{"formula": "SrLaZn2Si2", "sg": "#164", "xc": "PBEsol", "minimum optical phonon frequency ω_min at the Γ point (imaginary modes negative) [cm^-1]": 94.84}
{"formula": "ScPd8", "sg": "#139", "xc": "PBEsol", "minimum optical phonon frequency ω_min at the Γ point (imaginary modes negative) [cm^-1]": 126.5}
{"formula": "Zr7Mo", "sg": "#123", "xc": "PET-OMAD-S (machine-learned potential)", "minimum optical phonon frequency ω_min at the Γ point (imaginary modes negative) [cm^-1]": 63.47}
{"formula": "Ti4WIn3", "sg": "#123", "xc": "MACE-MPA-0 (machine-learned potential)", "minimum optical phonon frequency ω_min at the Γ point (imaginary modes negative) [cm^-1]": 63.49}